Calculated properties

a single Ti adatom on Mo(110) under 3% of biaxial compression
functional: PBEsol
remark: not checked against measurements
lowest-barrier direction's hop activation energy: 0.289 eV

isolated In atom adsorbed on diamond(111) capped by a full monolayer of H, one per top C atom
functional: PBEsol
remark: the same calculation in r2SCAN+rVV10 missed its lab check on barriers; a barrier under about 0.01 eV isn't resolved
lowest-barrier direction's hop activation energy: 0.006 eV